Simulation summary

## freestanding (100)-oriented tetragonal Hf0.5Zr0.5O2 (P42/nmc) thin film with a thickness of 12 cation layers, pristine surface, alternating planes of hafnium and zirconium, indexed using lattice parameters 3.6, 3.6 and 5.2 Å
r²SCAN+rVV10 results
remark: not checked against measurements; it may have no barrier to the lower form; only metastable
d_7,8 (cation layers numbered from the higher-E_vac surface): 1.618 Å
d_8,9 (cation layers numbered from the higher-E_vac surface): 2.084 Å
d_9,10 (cation layers numbered from the higher-E_vac surface): 1.442 Å
d_10,11 (cation layers numbered from the higher-E_vac surface): 2.396 Å
d_11,12 (cation layers numbered from the higher-E_vac surface): 1.195 Å

## Pca2_1 ZrO2 (101) slab in vacuum (8 cation layers), polarization axis c, +1.5% applied biaxial strain, adsorbate-free
r²SCAN+rVV10 results
remark: not checked against measurements; it may have no barrier to the lower form; only metastable
cation-plane spacing d(7–8), numbered inwards from the face at the positive end of the polarisation: 1.472 Å

## Pca2_1 HfO2 (111) slab in vacuum (8 cation layers), polar c axis, F⁻ adsorption on the positive face and F-for-O substitution on the negative face, 1 of each per 45 Å² surface cell
r²SCAN+rVV10 results
remark: not checked against measurements
cation-plane spacing d(7–8), numbered inwards from the face at the positive end of the polarisation: 2.927 Å